DFT results

At the GFN1-xTB (tight binding) level, tetragonal As2Ga4PSb [I-4] (uniaxial strain ε = -2% along [110]) shows a strain energy Es of 2.603 meV atom⁻¹ and a longitudinal stress in uniaxial tension (+) or compression (−) of -1.723 GPa.
According to DFT-PBEsol, monoclinic B2BaMgO5 [C2] ((100) plane strained biaxially by +1%, remaining dimensions unchanged) has a strain energy Es of 1.073 meV atom⁻¹ and an avg. in-plane stress (+ = tension) of 1.299 GPa.
According to r2SCAN+D3(BJ), chalcopyrite-type CuN2P (under biaxial strain of -2.4% in the (110) plane) has a strain energy Es of 15.46 meV atom⁻¹ and an avg. in-plane stress (+ = tension) of -11.11 GPa.
At the SevenNet-0 (machine-learned potential) level, orthorhombic GeHfMo [Pnma] (under biaxial strain of -0.5% in the (010) plane) shows a strain energy Es of 0.231 meV atom⁻¹ and an avg. in-plane stress (+ = tension) of -0.418 GPa.
At the PET-OMat-S+D3(BJ) (machine-learned potential) level, tetragonal Al3CuP2Se2 [P-4m2] (under biaxial strain of +1% in the (001) plane) shows a strain energy Es of 1.355 meV atom⁻¹ and an avg. in-plane stress (+ = tension) of 1.032 GPa.
At the DFT-r2SCAN level, tetragonal Al4As2PSb [P-42m] ([110] axis strained by +2.4%, remaining dimensions unchanged) shows a strain energy Es of 5.638 meV atom⁻¹ and a longitudinal stress in uniaxial tension (+) or compression (−) of 3.116 GPa.
At the PET-OMat-S (machine-learned potential) level, monoclinic AsGa2Sb [Cm] (uniaxial strain ε = -1.5% along [100]) shows a strain energy Es of 1.868 meV atom⁻¹ and a longitudinal stress in uniaxial tension (+) or compression (−) of -1.487 GPa.
According to DFT-r2SCAN, rhombohedral BiCl6CsCu2 [R-3] ([0001] axis strained by -3%, remaining dimensions unchanged) has a strain energy Es of 1.750 meV atom⁻¹ and a longitudinal stress in uniaxial tension (+) or compression (−) of -0.575 GPa.
At the DFT-r2SCAN level, AlSiCN [P3m1] (-1.5% biaxial strain in the (11-20) plane) shows a strain energy Es of 7.598 meV atom⁻¹ and an avg. in-plane stress (+ = tension) of -7.702 GPa.
At the r2SCAN+D3(BJ) level, rhombohedral Br6MgSn [R-3] (under biaxial strain of +3% in the (0001) plane) shows a strain energy Es of 6.348 meV atom⁻¹ and an avg. in-plane stress (+ = tension) of 1.100 GPa.
According to DFT-r2SCAN, Ca2LaTaO6 [C2/m] (+1.12% shear strain between [100] and [010]) has a strain energy Es of 0.101 meV atom⁻¹ and a shear stress σs of 0.202 GPa.
At the r2SCAN+D4 level, MgZnSSe [P-4m2] (+1% biaxial strain in the (001) plane) shows a strain energy Es of 0.928 meV atom⁻¹ and an avg. in-plane stress (+ = tension) of 0.653 GPa.